Computed values

compound & symmetry & case & theory & remark & D(E) averaged from about 0.4 eV below to about 0.4 eV above EF [states/eV per atom] \\
\hline
N7 P1 Ti5 Zr3 & #5 & far configuration & r2SCAN+rVV10 & - & 0.415 \\
Ge1 La2 Zn3 & #25 & - & GAM & - & 0.930 \\
Au1 C1 Ti3 & #63 & V_{Au}^0, supercell size: 30 atoms & SOGGA11 & - & 0.803 \\
Al1 Ge2 La1 Ti1 & #119 & W_{Ti}, substituted fraction x = 1/5 & HISS & - & 0.405 \\
C6 Ge2 Si5 Sn3 & #1 & P_{C} (site 4 of 6), substituted fraction x = 1/12 & DFT-HSE06 & doubtful: the cells may differ in a second way, such as a distortion that only some of them made, so their differences needn't come from the stated change & 0.139 \\
Nb2 Pt1 S6 & - & V_{Nb}^0 in a sheet, supercell size: 27 atoms & DFT-PBEsol & doubtful: the average over energy may be far from the value at the Fermi level itself, and can even change the other way & 0.178 \\
VRuRhZn & F-43m & Mo substituting for V, 1 in 8 & DFT-r2SCAN & - & 0.694 \\
δ-Al3Ni2 & - & Sc_{Al} (6-fold site), substituted fraction x = 1/18 & rev-vdW-DF2 & - & 0.308 \\